DFT results

ScGaO3 [R3c] was studied in PBE (remark: doubtful: it includes the strain energy of another functional's geometry), where its ΔH<sub>mix</sub> relative to Sc<sub>2</sub>O<sub>3</sub> (R-3c) and Ga<sub>2</sub>O<sub>3</sub> (R-3c) equals 26.55 meV/atom.